Simulation summary

Task: estimate the HSE06 (relaxed in HSE06) result for oxygen interstitial defect in a-In-Ga-O, In/Ga = 3/1 (where at net charge 0 the defect is a peroxide dumbbell, its two O ends bound to In at 2.09/2.23 Å and 2.20/2.22 Å respectively) (remark: a learned potential made the glass; not checked against measurements, and a related check on crystals missed; the RPA puts such levels lower in energy; one site in one model).
Answer: charge-state transition level (0/-2) under the CBM 0.60 eV

Q: What does HSE06 (relaxed in HSE06) give for the F dopant at the O site of amorphous In-Ga-O with cation ratio In:Ga = 1:5 (O site, originally CN = 3 with r(O–Ga) = 1.84, 1.87 Å and r(O–In) = 2.09 Å) (remark: a learned potential made the glass; not checked against measurements; one site in one model; one of its charges may have a lower form; includes a lasting rearrangement of the glass)?
A: The charge-state transition level (+1/-1) under the CBM is -0.54 eV.

Task: estimate the HSE06 result for potassium on the molybdenum site in 2H-MoS2 (P63/mmc, no. 194) (remark: not converged with the cell's size; a lower state may be missing).
Answer: charge-state transition level (-1/-2) under the CBM 0.71 eV

Task: estimate the r2SCAN result for interstitial H in amorphous SnO2 (156-atom sample no. 2) (remark: a learned potential made the glass; not checked against measurements; the RPA puts such levels lower in energy).
Answer: thermodynamic transition level (+1/-1) below EC (most favorable site per charge state, only hydride configurations at q = -1) -1.42 eV and energy of the conduction band minimum relative to the (+1/-1) transition level, between each charge state's most favourable site -0.71 eV